{"formula": "surface-fluorinated monoclinic HfO2(001) bearing 7.6 bridging fluorine atoms per square nanometer", "case": "Cl atom (bonded to Ti, and to Hf of the surface; one of 2 alike) of intact adsorbed TiCl4, coverage = 0.95/nm2", "xc": "HSE06 ΔSCF on r2SCAN+rVV10 geometries", "remark": "its lab check passed, but had no case like this; one of several forms of this termination; the surface is metastable, as it has a lower form", "E_B(Cl 2p3/2) (adsorbate-free surface E_vac = 0, calibrated to one experimental line) [eV]": 204.66}
{"formula": "Te1 Zn1", "case": "substitutional P impurity at the Te site, -1 charge state, excluding phonon scattering by free carriers", "xc": "HSE06 (partly with r2SCAN force constants) + T-matrix and Boltzmann transport", "remark": "the same calculation in r2SCAN missed its lab check on dopants that give free carriers; the defect's scattering is probably a little low", "defect density threshold for 10% suppression of κ_ph at T = 300 K [cm^-3]": 3.7e+19, "defect density threshold for 50% suppression of κ_ph at T = 300 K [cm^-3]": 5.2e+20}